HSE gives In at the Zn position in defect chalcopyrite ZnGa2Se4 (#82) (substitution level 1/5) a calculated largest energy gap near the Fermi level of 2.139 eV and a calculated E_gap (HOMO-LUMO) of 0.000 eV. As measured, undoped ZnGa2Se4 (defect chalcopyrite, I-4) has a band gap of 2.2 eV (298 K, approximate).
r²SCAN predicts that a neutral missing Se atom (site 1 of 3) in a sheet of ordered Hf0.75Ti0.25S1.25Se0.75 (36 atoms per supercell) has a calculated largest energy gap near the Fermi level of 0.854 eV and a calculated E_gap (HOMO-LUMO) of 0.332 eV.
DD-RSH-CAM predicts that a neutral missing O atom (2-fold site) in CsPO3 (#62) (40 atoms per supercell) has a calculated largest energy gap near the Fermi level of 9.085 eV and a calculated E_gap (HOMO-LUMO) of 9.085 eV.
HISS predicts that S substituting for O in AcOH (R-3m) (1 in 8) has a calculated largest energy gap near the Fermi level of 4.341 eV and a calculated E_gap (HOMO-LUMO) of 4.341 eV.